amorphous In-Ga-Zn oxide (In:Ga:Zn = 10:1:1), O atom (bonded to 4 In; 3.15 Å from the defect) at interstitial H (charge -1; as a hydroxyl; nearest metals In at 2.6 Å, In at 2.6 Å, In at 2.7 Å, In at 2.8 Å and In at 3.1 Å) / LAK on r²SCAN geometries (remark: such values missed their lab check; a learned potential made the glass; it may ionize in a larger cell; metals trap two of the electrons, and in HSE06 such forms are almost never as stable as charge +1) / quadrupole coupling C_Q of ¹⁷O 2.90 MHz
H-terminated Si(110) (one H per top Si atom) with 0.8 H per nm² replaced by I, removal of one surface atom as SiI(g), 1.25 nm² cell / RPBE//r²SCAN+rVV10 (remark: not checked against measurements; an upper bound) / removal energy (at the easiest site found, with any ligands taken from the surface) 4.42 eV
baddeleyite-type hafnium oxide, (Vac_O + N_O) complex, on the O site with 4 Hf neighbours at a mean 2.20 Å and the O site with 4 Hf neighbours at a mean 2.20 Å, net spin 1 μB at charge 0 and 0 μB at charge -1, in a metastable form at charge 0 / DD-r²SCAN / mass-weighted displacement ΔQ between the charge states (0/-1) 2.80 amu^½ Å / largest displacement of an atom between the charge states (0/-1) 0.10 Å
In-Ga-Zn oxide (amorphous, 1:1:2 metal atomic ratio), O atom (bonded to 1 In, 1 Ga and 1 Zn; 3.24 Å from the defect) at interstitial H (charge -1; as a hydroxyl; nearest metals Zn at 2.2 Å, In at 2.4 Å, Zn at 2.4 Å, Zn at 2.7 Å and Zn at 3.0 Å) / LAK on r²SCAN geometries (remark: such values missed their lab check; a learned potential made the glass; it may ionize in a larger cell; metals trap two of the electrons, and in HSE06 such forms are almost never as stable as charge +1; the sign means little, as η is near 1) / quadrupole coupling C_Q of ¹⁷O -4.20 MHz
polar Pca2_1 Hf0.5Zr0.5O2(001) slab between the Ta faces of two TaN(111) electrodes shorted together, 8 cation planes thick, ordered alloy, rock-salt TaN strained to fit the film, abrupt single-domain model, polarization counted from cubic fluorite, with 1/2 H added for each outermost cation at its top interface, polarized toward the top interface / r²SCAN+rVV10 (remark: not checked against measurements; an electrode reconstructed) / out-of-plane zero-field polarization of the structure in the film's middle (counted from cubic fluorite) 53.2 μC/cm² / electric displacement field in the film's middle 53.0 μC/cm² / out-of-plane strain in the film's middle (relative to the bulk at the same in-plane lattice) -0.1 %
a single Rh adatom at a B step (with a triangular microfacet) of Hf(0001) / r²SCAN+rVV10 (remark: this method missed its lab check on barriers; the program warned about an electronic state; the slab's magnetism may be an artefact) / hopping barrier on the upper terrace 0.258 eV / barrier for descending the step by a hop, from its upper edge 1.691 eV / Ehrlich-Schwoebel barrier by a hop (descent saddle less terrace saddle) 1.273 eV / barrier for descending the step by exchange, from its upper edge 0.601 eV / Ehrlich-Schwoebel barrier by exchange (descent saddle less terrace saddle) 0.183 eV
In-Ga-Zn oxide (amorphous, 2:1:3 metal atomic ratio), In atom (bonded to 5 O; 3.37 Å from the defect) at interstitial H (charge +1; as a hydroxyl; nearest metals Zn at 2.3 Å, Zn at 2.5 Å, Zn at 2.5 Å, Zn at 2.6 Å and Ga at 2.8 Å) / r²SCAN (remark: such values missed their lab check, which had only other elements; a learned potential made the glass) / quadrupole coupling C_Q of ¹¹⁵In 229 MHz / field-gradient asymmetry η 0.74
ordinary bond between two Si atoms near the SiO2/Si(001) boundary in model 2, 1.9 Å into the Si from interface 1, total charge 0, reaction: Si-Si + NH3 → Si-NH2 + H-Si / HISS + transition-state theory with a kT/h prefactor (remark: one path at one site in one model; an end point may not be fully relaxed; more than one step, with one saddle converged; not checked against measurements) / log10 of the zero-point-corrected reverse rate per second (at 125 °C) -13.9 / log10 of the zero-point-corrected reverse rate per second (at 400 °C) -2.7